Computed values

We ran OFR2 on BaSrCo3O5 [Imm2] and found that its net magnetization is 0.69 μB per atom. We ran DFT (PBEsol) on η-Mn3N2 (101) (film thickness 8.2 Å) (remark: not the ground state; doubtful: the cells may be in different spin or electronic states, so their differences needn't come from the stated change) and found that its net magnetization is 0.13 μB per atom.